| compound | symmetry | case | theory | remark | E_f [eV] |
|---|---|---|---|---|---|
| ordered Ge0.75Si0.25O2 | C2, #5 | neutral Ge monovacancy (site 2 of 2), 24-atom cell, chemical potentials of the pure elements | r2SCAN+rVV10 | doubtful: it includes the strain energy of another functional's geometry | 11.99 |